| Crystal | Space group | System | Theory | Remark | Result |
|---|---|---|---|---|---|
| the reaction IrF6* → IrF5* + F* on Al/Ir-terminated IrAl(110) precovered with 3.9 C2H5 per nm² | - | 1.02 nm² cell | r²SCAN+rVV10//rev-vdW-DF2 | the same calculation in rev-vdW-DF2 missed its lab check on clean surfaces' barriers; the clean surface's value is doubtful | ΔΔE_TS (covered − clean, each vs. gas phase) -0.82 eV |
| cubic ordered ZnSe$_{0.25}$S$_{0.75}$ | #215 | Si$_{\mathrm{S}}$ center, ordered alloy | r²SCAN with HSE06 band edges | an unsure finite-size correction; the host's gap may be too narrow | (4+/2+) transition level above the valence band 0.52 eV; (4+/2+) transition level below the conduction band 2.51 eV |
| zinc-blende InP | F-43m | Ru on In's site, net spin 0 μB at charge +1 and 1 μB at charge 0 | DFT-r2SCAN | this method missed its lab check | (+/0) donor level above the valence band 0.68 eV; (+/0) donor level below the conduction band 0.34 eV |
| gaseous BH2(OSiMe3) | - | name: (trimethylsiloxy)borane | G0W0@ωB97X-D3(BJ)//ωB97X-D3(BJ) | - | binding energy of occupied level 1, counted from the highest, with levels of like energy grouped 10.8 eV; binding energy of occupied level 2, counted from the highest, with levels of like energy grouped 11.0 eV; binding energy of occupied level 3, counted from the highest, with levels of like energy grouped 11.5 eV; binding energy of occupied level 4, counted from the highest, with levels of like energy grouped 13.3 eV; binding energy of occupied level 5, counted from the highest, with levels of like energy grouped 13.8 eV; binding energy of occupied level 6, counted from the highest, with levels of like energy grouped 13.8 eV |
| 4H-silicon carbide | - | Be$_{\mathrm{C}}$ center, 4H polytype, charge +2, on the C site with 4 Si at 1.89 Å, atom: Be with 3 C at 1.83 to 1.84 Å and 6 Si at 2.20 to 2.44 Å, part of the defect | HSE06 ΔSCF on r²SCAN geometries | such values missed their lab check, which had only other elements | ΔE$_{B}$(Be 1s) relative to Be_Si (q = -2) 3.74 eV |
| surface step COOH* → CO* + OH* on aluminum/copper-terminated θ-CuAl$_{2}$(101) | - | - | r²SCAN+rVV10//rev-vdW-DF2 | not checked against measurements | reaction energy with each species adsorbed separately -0.41 eV |
| gaseous BMe2F | - | name: fluorodimethylborane | binary-encounter-Bethe (BEB) theory on G0W0 levels//ωB97X-D3(BJ) | not checked against measurements | total electron impact ionisation cross-section at 12 eV 0.0329 Å²; total electron impact ionisation cross-section at 15 eV 0.469 Å²; total electron impact ionisation cross-section at 20 eV 2.35 Å²; total electron impact ionisation cross-section at 30 eV 5.40 Å²; total electron impact ionisation cross-section at 50 eV 8.11 Å²; total electron impact ionisation cross-section at 70 eV 8.85 Å² |
| Zn_S defect in a free-standing 2H-MoS$_{2}$ monolayer | - | - | r²SCAN+rVV10 | - | favoured charge state q for E$_{F}$ in the middle of the gap 0.00 e |
| a proton bound to O at the head-to-tail 90° domain wall on (011) in polar orthorhombic (Pca21) Hf0.5Zr0.5O2 | - | a twin that exchanges b and c, by the operation (a,c,b), cations ordered in planes that alternate along a, charge +1, defect at (0.25, 0.75, 0.75) of the non-polar parent's cell, 3-fold O site, one defect per 75 Å² of wall | r²SCAN on r²SCAN+rVV10 geometries | not checked against measurements; the periodic cell distorts the wall's potential step; the wall slides freely from some places; the wall is held partway through a step, so it depends on the defects' spacing; uncorrected for its images' field, which can attract the wall | domain-wall binding energy of the defect (positive = bound) 0.241 eV |
| In$_{2}$O$_{3}$ in the amorphous phase | - | O atom (bonded to 4 In; 2.97 Å from the defect) at interstitial H (charge -1; as a hydroxyl; nearest metals In at 2.5 Å, In at 2.6 Å, In at 2.7 Å, In at 2.9 Å and In at 3.0 Å) | HSE06 on r²SCAN geometries | such values missed their lab check; a learned potential made the glass; it may ionize in a larger cell; metals trap two of the electrons, and in HSE06 such forms are almost never as stable as charge +1 | C_Q(¹⁷O) -1.36 MHz |
| rutile titania | #136 | Rh$_{\mathrm{Ti}}$ center, net magnetization 1 μB (q = 0), 0 μB (q = -1) | HISS | depends on the cell's size; such barriers missed their lab check, and real ones can be far lower | electron capture barrier E$_{b}$ (classical, CCD, initial charge state q = 0) 1.11 eV; Marcus electron-capture barrier, q = 0 1.09 eV |
| the gas-phase ligand exchange SnCl2 + Ga(CH3)3 → Sn(CH3)Cl + Ga(CH3)2Cl | - | - | collision-limit rate theory on ωB97M-V//ωB97X-D3(BJ) | not checked against measurements; no saddle was found, and the real rate may be far lower | common logarithm of an upper bound on the second-order rate coefficient in cm³ molecule⁻¹ s⁻¹ at 100 °C in the infinite-pressure limit -10.1; common logarithm of an upper bound on the second-order rate coefficient in cm³ molecule⁻¹ s⁻¹ at 200 °C in the infinite-pressure limit -9.9; common logarithm of an upper bound on the second-order rate coefficient in cm³ molecule⁻¹ s⁻¹ at 300 °C in the infinite-pressure limit -9.8; common logarithm of an upper bound on the second-order rate coefficient in cm³ molecule⁻¹ s⁻¹ at 400 °C in the infinite-pressure limit -9.7 |
| Si(100)-(2×1), with one OH and one H on each dimer, and every OH on the same side of the row | - | intact adsorbed BuNH2, coverage 0.85 per nm² | r²SCAN on r²SCAN+rVV10 geometries | the surface is metastable, as it has a lower form | change in vacuum level on adsorption (after minus before) -0.14 eV |
| calcium- and tin-codoped wurtzite AlN, with 4.17% and 4.17% of cation sites occupied, respectively | - | zero external stress, single Al$_{44}$Ca$_{2}$Sn$_{2}$N$_{48}$ SQS cell, concerted ferroelectric switching via layered hexagonal geometry | DFT-r2SCAN | the same calculation in r2SCAN+rVV10 missed its lab check; real films switch at far lower fields | intrinsic coercive field from max. dE/dP along the path, forward switching 30.9 MV/cm; ideal coercive field from the steepest point of the switching energy profile, backward 31.2 MV/cm |
| GaAs | F-43m | interstitial O at the As core of the Lomer edge dislocation, Burgers vector 1/2⟨110⟩, line along ⟨110⟩, glide plane (001), core structure: 5/7 ring, one defect per 16.0 Å of line | HSE06 on r²SCAN geometries | not checked against measurements; the crystal between the cell's cores is strongly sheared | most stable charge state at the dislocation core with the Fermi level 47% of the way up the gap -2 e; equilibrium charge state q in the bulk for E$_{F}$ = E$_{VBM}$ + 47% of E$_{g}$ 0.00 e; 0/-2 charge-state transition energy in the bulk crystal, away from the dislocation, referenced to the bulk valence band edge 1.26 eV |
| NbAl3 | I4/mmm | Pd on Al's site, the lowest of the inequivalent sites, rich limits set by the pure elements or spontaneous vacancies, ignoring other compounds | optB86b-vdW on r²SCAN geometries | not checked against measurements | defect formation energy of dissolved Pd, Nb-rich chemical potentials, bulk Pd reference -0.78 eV; defect formation energy of dissolved Pd, Al-rich chemical potentials, bulk Pd reference -0.22 eV |
| tetragonal ordered In$_{0.5}$Al$_{0.5}$P | #115 | Ni$_{\mathrm{In}}$ center, growth conditions chosen to minimise the dopant's formation energy, chemical potentials of -0.66 eV (Ni) and -0.45 eV (In) referenced to the elements | r²SCAN with HSE06 band edges | the defect may not keep this charge in a larger cell; not checked against measurements | formation energy at the VBM for charge state +2 2.14 eV |
| O vacancy decorated with 2 H atoms in the interfacial region of HfO$_{2}$ on Ge(001) | - | located 0.4 Å into the amorphous HfO$_{2}$ film from interface 1, the upper (001) germanium surface | TASK | one site in one model; one charge is only metastable; the passivant doesn't stay bonded at the defect; includes a wider rearrangement of the stack; the same calculation in HSE06 missed its lab check | thermodynamic charge-state transition energy (+2/+1) from the top of the germanium valence band 0.79 eV |
| N adsorbed on clean Nb(110), coverage 1.1 nm⁻² | - | 0.92 nm² surface cell | r²SCAN+rVV10 | from a provisional projection | mean N-Nb ICOHP for added N bonded to 5 Nb -3.71 eV; ⟨ICOBI⟩(N–Nb), added N, CN_Nb = 5 0.54 |
| α-quartz silicon dioxide | - | S$_{\mathrm{O}}$–Zr$_{\mathrm{Si}}$ center, μ$_{tot}$(q = +2) = 0 μB, μ$_{tot}$(q = +1) = 1 μB, q = +2 in a metastable atomic configuration | HISS | it has rearranged away from the named sites; a lower electronic state was found; such values missed their lab check | Franck–Condon energy E$_{FC}$ in final charge state +2, from the ground-state geometry of initial charge state +1 2.48 eV; Franck–Condon energy E$_{FC}$ in final charge state +1, from the ground-state geometry of initial charge state +2 3.89 eV |
| tetragonal hafnium orthosilicate (HfSiO$_{4}$) | #141 | Si$_{\mathrm{Hf}}$–Ti$_{\mathrm{Hf}}$ center, charge +1, spin 1/2, about C1 symmetry, nucleus: O with 1 Si at 1.64 Å and 2 Hf at 2.14 to 2.24 Å, 2.54 Å from the atom with the most spin | DFT-HSE06 | - | smallest-magnitude principal value of the ¹⁷O hyperfine tensor -0.74 MHz; oxygen-17 hyperfine interaction tensor eigenvalue with the middle absolute value -1.24 MHz; ¹⁷O principal hyperfine coupling constant (largest in magnitude) -47.6 MHz; core spin-polarisation contribution to A$_{iso}$(¹⁷O) 12.8 MHz |
| conversion of adsorbed MoO$_{2}$Br$_{2}$ and adsorbed SiCl$_{3}$ into adsorbed MoO$_{2}$Br and adsorbed SiBrCl$_{3}$ on Si-terminated Mo$_{5}$Si$_{3}$(110) | - | - | r²SCAN+rVV10//rev-vdW-DF2 | this method puts whole depositions too far uphill | reaction energy with each species adsorbed separately 1.01 eV |
| amorphous In-Zn oxide (In:Zn = 2:1) | - | In atom (with a share of the trapped electrons; neighbours O at 2.14, 2.15 and 2.22 Å; nearest metal Zn at 2.69 Å; 3.23 Å from the defect) at an O vacancy holding one H (charge -1; as H on metal; the missing O was bonded to 2 In and 2 Zn; nearest metals Zn at 2.1 Å, Zn at 2.2 Å, In at 2.5 Å, In at 2.5 Å and In at 3.2 Å) | HSE06 on r²SCAN geometries | such values missed their lab check, which had only other elements; a learned potential made the glass; the structure isn't a minimum in HSE06; it may ionize in a larger cell; metals trap two of the electrons, and in HSE06 such forms are almost never as stable as charge +1; includes a lasting rearrangement of the glass | ¹¹⁵In quadrupolar coupling constant C_Q 236 MHz; asymmetry parameter η of the electric field gradient tensor 0.80 |
| amorphous oxide of In and Ga in the atomic ratio 3:1 | - | In atom (bonded to 6 O at 2.11 to 2.34 Å), sample 8, generated by quenching, no defect introduced | HSE06 on r²SCAN geometries | such values missed their lab check, which had only other elements; a learned potential made the glass | ¹¹⁵In quadrupolar coupling constant C_Q 197 MHz |
| As on In's site near the interface of HfO2 on In-terminated InAs(001) | - | 6.7 Å into the InAs from interface 2, the lower cation-terminated (001) face of InAs against HfO2, at a site bonded to 4 As, Fermi level at the VBM of InAs, against grey As and tetragonal In | HISS | one site in one model; a hybrid's energy for a metal is a doubtful reference; not checked against measurements | E^f (q = +2) 1.27 eV; E^f (q = +1) 1.72 eV; E^f (q = 0) 2.46 eV |
| short-circuited TiN(111)/AlN(0001)/TiN(111) capacitor with a wurtzite film and Ti-terminated electrodes | - | 8 cation planes thick, rock-salt TiN strained to fit the film, abrupt single-domain model, with 1/3 N removed for each outermost cation at its top interface, polarized toward the top interface, planes counted from the interface that the polarization points away from | r²SCAN+rVV10 | not checked against measurements | polar cation–anion offset (out of plane, cation plane no. 1) 0.58 Å; polar cation–anion offset (out of plane, cation plane no. 2) 0.58 Å; polar cation–anion offset (out of plane, cation plane no. 3) 0.59 Å; polar cation–anion offset (out of plane, cation plane no. 4) 0.59 Å; polar cation–anion offset (out of plane, cation plane no. 5) 0.59 Å; polar cation–anion offset (out of plane, cation plane no. 6) 0.59 Å |
| thermal Ir ALD (precursor: Ir(C$_{2}$H$_{4}$)$_{2}$(acac), reactant: N$_{2}$H$_{4}$, substrate: Ir(100)) | - | doses: 10 Pa for 2 s then 100 Pa for 10 s, with 5 s purges, acac: acetylacetonate | a mean-field microkinetic model on RPBE//rev-vdW-DF2 (worse than guessing on published processes) | this model missed its lab check; the precursor already loosens a ligand as it lands; the model has no sink for the precursor's carbon, so any that stays limits growth; no sign that the precursor is stable; saturation is unsure, as dense layers rebuild the surface | maximum deposition temperature within the ALD window, scanned from 50 to 400 °C 400 °C |
| clean W(110) | - | C atom (in C5H5Co; bonded to H, 2 C and Co; one of 5 alike) of the adsorbed product of the step CoCp2 → Co(C5H5)* + C5H5*, surface coverage 0.88 nm⁻² | r²SCAN ΔSCF on r²SCAN+rVV10 geometries | not checked against measurements; the product may have lower forms | E$_{B}$(C 1s) + Φ(adsorbate-free surface) − E$_{B}$(C 1s of C bonded to 4 H in gas-phase CH$_{4}$) -1.45 eV; initial-state C 1s binding energy shift (vs. C bound to 4 H in gaseous CH$_{4}$, work function of the adsorbate-free surface added) 2.31 eV; final-state (FS) term of the C 1s CLS (ref. C bound to 4 H in CH$_{4}$ gas, adsorbate-free surface WF added) -3.76 eV |
| Pt(111)/Pca2_1-Hf$_{0.5}$Zr$_{0.5}$O$_{2}$(111)/Pt(111) junction in short circuit | - | 6 cation planes thick, ordered alloy, fcc Pt strained to fit the film, abrupt single-domain model, polarization counted from cubic fluorite, with Si in place of all the outermost cations at its top interface | LDA on r²SCAN+rVV10 geometries | not checked against measurements; an electrode reconstructed; rough, as the potential in the film isn't linear; such voltages were far off in lab checks, mostly with the wrong sign | built-in voltage (Φ$_{Bn}$,top − Φ$_{Bn}$,bottom)/q at D = 0 0.53 V |
| polar Pca2_1 HfO$_{2}$(001) slab between the Ti faces of two TiN(111) electrodes shorted together | - | 8 cation planes thick, rock-salt TiN strained to fit the film, abrupt single-domain model, polarization counted from cubic fluorite, with 1 O added for each outermost cation at its top interface, polarized away from the top interface | spin-polarized r²SCAN+rVV10 on geometries relaxed without spin | not checked against measurements; includes any change in the interface's reconstruction | excess-oxygen formation energy at the initially stoichiometric interface (uncorrected, chemical potential set by O$_{2}$ at 0 K) -5.26 eV per O added |
| the aqueous conversion of [Fe(C8H4O4)(H2O)4]⁺ (octahedral, sextet, ligand bound by 2 carboxyl O) to [Fe(C8H5O4)(OH)(H2O)3]⁺ (octahedral, sextet, ligand bound by 2 carboxyl O, protonated at carboxyl O) | - | balanced by liquid water; ligand, in any protonation state: phthalate | r²SCAN-D4/SMD//B3LYP-D4 with no outer waters | not checked against measurements | ΔG° at 25 °C 10.7 kJ mol⁻¹ |
| first transition state in the aqueous cleavage of the Si-C bond of Si(OSiH3)2(OH)-CH3 (a cluster model of a low-k organosilicate) by water (helped by NH3) | - | 3 further explicit waters, etchant at 1 mol/L, associative path; at this point: Si-O forms and H transfer | B3LYP-D4/C-PCM | - | silicon–carbon separation along the bond to the leaving group 1.870 Å; imaginary frequency magnitude 625 cm^-1; Si-O distance (forming bond) 1.962 Å; bond angle between the attacking and departing groups 88 deg |